Calculated properties

Q: What does DFT-r2SCAN give for BeAlB (F-43m)?
A: The shear modulus is 141 GPa and the Young's modulus is 321 GPa.

Task: estimate the r2SCAN+rVV10 result for Ca2Pt2Zn (#71).
Answer: shear modulus 39 GPa and Young's modulus 102 GPa

Q: What does DFT-r2SCAN give for ErIrP (#109)?
A: The shear modulus is 51 GPa and the Young's modulus is 139 GPa.

Task: estimate the DFT-r2SCAN result for Co4Pt5 (#139).
Answer: shear modulus 97 GPa and Young's modulus 257 GPa